DFT results

formula & space group & functional & result \\
\hline
Rb₃Ba₂US₆ & No. 12 & r²SCAN+rVV10 & effective mass of electrons at an angle of 10° to [101] 5.8 mₑ; electron mass parallel to the b-axis 6.2 mₑ; effective mass of electrons at an angle of 12° to [101̄] 6.3 mₑ \\
C₂₄H₃₀Cl₄N₄O₂ & No. 2 & r²SCAN+rVV10 & m_e* at 8° from the (010) plane normal 20 mₑ \\
Ti₃Br₇Cl & No. 8 & r²SCAN+U+rVV10 & electron effective mass m_e* along the a direction 1.6 mₑ; electron mass parallel to the b-axis 8.1 mₑ \\
Pb₃VCl₈ & No. 21 & r²SCAN+U+rVV10 & effective electron mass in the c direction 0.30 mₑ; electron effective mass m_e* along the a direction 0.38 mₑ; electron mass parallel to the b-axis 3.1 mₑ \\
Li₄PdGeO₆ & No. 5 & r²SCAN & effective mass of electrons at an angle of 8° to [101] 2.2 mₑ; electron mass parallel to the b-axis 4.5 mₑ; effective mass of electrons at an angle of 9° to [101̄] 7.8 mₑ \\
Cs₃BaCa₂Cl₉ & No. 164 & r²SCAN+rVV10 & effective mass of electrons in the (001) plane 0.46 mₑ; effective electron mass in the c direction 0.43 mₑ \\
TlInPo2 & I4/mcm & r²SCAN+rVV10 & effective mass of electrons in the (001) plane 0.18 mₑ; effective electron mass in the c direction 0.11 mₑ \\
Cs₂Ag₂ThSe₄ & No. 12 & r²SCAN+rVV10 & electron mass parallel to the b-axis 0.50 mₑ; effective electron mass at 11° to the c direction 0.58 mₑ; m_e* at 11° from the (100) plane normal 2.3 mₑ \\
Dy₃CuSnSe₇ & No. 173 & r²SCAN & effective mass of electrons in the (001) plane 0.92 mₑ; effective electron mass in the c direction 0.28 mₑ \\
K₂AgAsBr₆ & No. 148 & r²SCAN+rVV10 & effective mass of electrons in the (001) plane 0.44 mₑ; effective electron mass in the c direction 0.37 mₑ \\
Rb4Nd3ErO8 & R-3m & r²SCAN & effective mass of electrons in the (001) plane 0.65 mₑ; effective electron mass in the c direction 0.63 mₑ \\
Y₂Mo₂O₇ & No. 88 & r²SCAN+U & effective mass of electrons in the (001) plane 1.6 mₑ; effective electron mass in the c direction 2.6 mₑ \\